Crystal, Case, Method, Remark, "E_seg at the most stable site (reference: most stable site in bulk W, negative = bound) [eV]"
B at the Σ11(332)[1-10] STGB in bcc W, solute coverage 1.06 atoms/nm², RPBE, the same calculation in r2SCAN missed its lab check, -2.74